Si, cadmium at a substitutional site (Cd_{Si}), q = +1, S = 3/2, approximately Td symmetry; DD-PBE0 on HSE06 geometries; combined contribution of all cadmium atoms to the net spin magnetisation: 0.32 electrons; combined contribution of all silicon atoms to the net spin magnetisation: 2.68 electrons